Simulation summary

| formula | symmetry | case | functional | ⟨d(H–Hf)⟩ over 2 Hf neighbors of the defect H [Å] | ⟨d(Al–O)⟩ over 2 O neighbors of the defect Al [Å] |
|---|---|---|---|---|---|
| monoclinic HfO2 | P21/c | Al on Hf's site next to interstitial H, charge -2, C1 symmetry | PBEsol at r²SCAN's lattice | 2.094 | 1.892 |